DFT results

Within ωB97X-D3(BJ), gaseous Cu(acac)(py) (name: (acetylacetonato)(pyridine)copper) is found to have a Hirshfeld charge on the Cu atom of 0.31 e, a Hirshfeld charge on the acetylacetonato ligand of -0.48 e and a Hirshfeld charge on the pyridine ligand of 0.17 e.